When the etch step (*O)2SiF2 + CF3(g) → (*O)SiF2(CF3) + *O• (CF3• breaking the Si-O back bond, from the Si side) on α-quartz SiO2(0001) with 9.7 F per nm² (1.44 nm² cell) is calculated with ωB97M-V//r2SCAN+rVV10 with a CCSD(T) cluster correction (remark: not checked against measurements), the adsorption energy before reaction (negative if bound) is -0.15 eV and the reaction energy (from the separated reactants to the product) is 2.62 eV. When the reaction Si-H* + Cu(hfac)2 → Si-Cu(hfac)* + Hhfac (ligand exchange on a hydrogen-ended surface) on dimerized Si(100)-(2×1), θ(H) = 1 ML, one H on every dimer atom (1.18 nm² cell) is calculated with r2SCAN+rVV10 (remark: not checked against measurements), the adsorption energy before reaction (negative if bound) is -0.86 eV, the reaction energy (from the separated reactants to the separated products) is 0.48 eV, the reaction energy (from the separated reactants to the separated products, at the best site found) is 0.23 eV, the reaction energy (from the separated reactants to the adsorbed products, before desorption) is -0.28 eV and the desorption energy of the gaseous product is 0.76 eV.